Within r²SCAN, Hf3S (space group P6322) (remark: without LO-TO splitting) is found to have an ω_max(Γ) of 420 cm-1.

Within PET-MAD-S 1.6 (machine-learned potential), Zr2Ge (space group P4/nmm) (remark: without LO-TO splitting) is found to have an ω_max(Γ) of 257 cm-1.

C16H22Br6F2As2Sn (space group P-1) was studied in r2SCAN+D3(BJ) (remark: without LO-TO splitting), where its ω_max(Γ) equals 3207 cm-1.

Within PET-OMat-S (machine-learned potential), TaPdNi2 (space group P4/mmm) (remark: without LO-TO splitting) is found to have an ω_max(Γ) of 231 cm-1.

Within GGA-PBEsol, Hf3AlP (space group Cmcm) (remark: without LO-TO splitting) is found to have an ω_max(Γ) of 457 cm-1.

Ir7RhNi2 (space group P3m1) was studied in PET-OMat-S (machine-learned potential) (remark: without LO-TO splitting), where its ω_max(Γ) equals 247 cm-1.

Within MACE-MPA-0 (machine-learned potential), GdCoGa2 (space group Cmmm) (remark: without LO-TO splitting) is found to have an ω_max(Γ) of 266 cm-1.

Within GGA-PBEsol, Lu2CN2O2 (space group P-3m1) (remark: without LO-TO splitting) is found to have an ω_max(Γ) of 2140 cm-1.